Simulation summary

* InGaZnO4 with an amorphous structure, O atom (bonded to 1 In, 1 Ga and 2 Zn at 1.86 to 2.26 Å), quenched structure 3, no defects: DFT-r2SCAN (remark: such values missed their lab check; a learned potential made the glass) ¹⁷O quadrupolar coupling constant C_Q -2.71 MHz, asymmetry η_Q of the quadrupole coupling tensor 0.45